{"compound": "the reaction Co(acac)2* + H* → Co(acac)* + Hacac* on Si-terminated CoSi2(111) precovered with 8.1 H per nm²", "system": "1.49 nm² cell, Hacac: acetylacetone (enol), acac: acetylacetonate", "method": "rev-vdW-DF2", "remark": "this method missed its lab check on clean surfaces' barriers; the layer has a lower arrangement that the search missed; the barrier may be too high, as the path starts above the reactants' lowest state; DFT didn't follow the whole path; the clean surface's cell may differ in width; the clean surface's value is doubtful", "ΔΔE_TS (covered − clean, each vs. gas phase) [eV]": 0.00}
{"compound": "phosphorus adatom on osmium (0001)", "method": "GGA-PBEsol", "remark": "not checked against measurements", "adatom adsorption energy, E_ads = E(slab+atom) − E(slab) − E(atom) [eV]": -6.105}